Simulation summary

compound; space group; method; result
Ca6ZrSe8; Fm-3m, #225; r2SCAN and r2SCAN+rVV10; static dielectric constant κ 12.1
ordered Mg0.2Cd0.8Se; R3m, #160; r2SCAN+rVV10; "high-frequency edge of the phonon DOS 318 cm⁻¹; highest zone-center longitudinal optical phonon frequency 318 cm⁻¹; average phonon wavenumber 137 cm⁻¹; Debye temperature ΘD based on the mean phonon frequency ⟨ω⟩ 263 K; largest frequency gap in the phonon band structure 53 cm⁻¹; zero-point vibrational energy (ZPVE) 25.5 meV per atom"